Zr$_3$Pt$_2$CuSn$_3$ in P3m1 / a learned potential, on a structure that the potential relaxed and DFT didn't / volume by a learned potential, on a structure that it relaxed and DFT didn't: 20.63 Å³ per atom / formation energy by a learned potential, on a structure that it relaxed and DFT didn't: -0.823 eV per atom / energy above rivals by a learned potential, on a structure that it relaxed and DFT didn't: 69 meV per atom
Ba$_2$AuP in Fm$\bar{3}$m / a learned potential, on a structure that the potential relaxed and DFT didn't / volume by a learned potential, on a structure that it relaxed and DFT didn't: 29.57 Å³ per atom / formation energy by a learned potential, on a structure that it relaxed and DFT didn't: -0.968 eV per atom / energy above rivals by a learned potential, on a structure that it relaxed and DFT didn't: 44 meV per atom
LaMo3O6 in P-1 / a learned potential, on a structure that the potential relaxed and DFT didn't / volume by a learned potential, on a structure that it relaxed and DFT didn't: 12.77 Å³ per atom / formation energy by a learned potential, on a structure that it relaxed and DFT didn't: -2.377 eV per atom / energy above rivals by a learned potential, on a structure that it relaxed and DFT didn't: -25 meV per atom
LaGeF in P4/nmm / a learned potential, on a structure that the potential relaxed and DFT didn't / volume by a learned potential, on a structure that it relaxed and DFT didn't: 21.62 Å³ per atom / formation energy by a learned potential, on a structure that it relaxed and DFT didn't: -2.146 eV per atom / energy above rivals by a learned potential, on a structure that it relaxed and DFT didn't: 324 meV per atom
Cs$_2$In$_2$OTeS$_2$ in C2/c / a learned potential, on a structure that the potential relaxed and DFT didn't / volume by a learned potential, on a structure that it relaxed and DFT didn't: 32.27 Å³ per atom / formation energy by a learned potential, on a structure that it relaxed and DFT didn't: -1.210 eV per atom / energy above rivals by a learned potential, on a structure that it relaxed and DFT didn't: 106 meV per atom
ZnRh$_2$Se$_4$ in Fd$\bar{3}$m / a learned potential, on a structure that the potential relaxed and DFT didn't / volume by a learned potential, on a structure that it relaxed and DFT didn't: 19.93 Å³ per atom / formation energy by a learned potential, on a structure that it relaxed and DFT didn't: -0.611 eV per atom / energy above rivals by a learned potential, on a structure that it relaxed and DFT didn't: 23 meV per atom
Mo$_2$Tc$_2$N in R$\bar{3}$m / a learned potential, on a structure that the potential relaxed and DFT didn't / volume by a learned potential, on a structure that it relaxed and DFT didn't: 12.85 Å³ per atom / formation energy by a learned potential, on a structure that it relaxed and DFT didn't: -0.114 eV per atom / energy above rivals by a learned potential, on a structure that it relaxed and DFT didn't: 69 meV per atom
Hf$_2$TiIr$_3$Zn$_3$ in P6$_3$/mmc / a learned potential, on a structure that the potential relaxed and DFT didn't / volume by a learned potential, on a structure that it relaxed and DFT didn't: 15.61 Å³ per atom / formation energy by a learned potential, on a structure that it relaxed and DFT didn't: -0.523 eV per atom / energy above rivals by a learned potential, on a structure that it relaxed and DFT didn't: 208 meV per atom